compound, system, method, remark, quadrupole coupling C_Q of ¹⁷O [MHz], field-gradient asymmetry η
amorphous InGaZnO4 (cooled at 3 K/ps), "O atom (bonded to 2 In, 1 Ga and 1 Zn; to 1 In, 1 Ga and 1 Zn without the defect; 3.27 Å from the defect) at interstitial H (charge +1; as a hydroxyl; nearest metals Zn at 2.4 Å, In at 2.7 Å, Zn at 2.9 Å, Ga at 3.0 Å and Zn at 3.0 Å)", r2SCAN, such values missed their lab check; a learned potential made the glass; includes a lasting rearrangement of the glass, 3.80, 0.82